DFT results

## GaN, F–Ge defect pair (F<sub>N</sub>–Ge<sub>Ga</sub>), net magnetization 1 μB (q = +2), 0 μB (q = +1)
HISS + one-dimensional multiphonon theory with HSE06 coupling results
remark: one charge is never the lowest (negative U); the pair isn't bound at some charges; from an extrapolated curve; such values missed their lab check badly, and real capture can be far faster
electron capture cross-section σ<sub>n</sub> at 300 K via direct multiphonon emission, defect charge q = +2 before capture: 9.4e-16 cm²